Calculated properties

According to r2SCAN+rVV10, Co diffusion along the coherent interface of Cu(111) with two sheets of h-BN (1:1 coincidence cell, rotation angle 0°, BN strained by 0.7% and 0.7%) (remark: the same calculation in r2SCAN missed its lab check; an idealized interface) has an energy of the substitutional Co above the most stable state of Co there of 0.00 eV, an energy of the pair of substitutional Co and a vacancy on Cu sites above the most stable state of Co there of 0.97 eV and an energy of the Co interstitial or interstitialcy above the most stable state of Co there of 1.00 eV.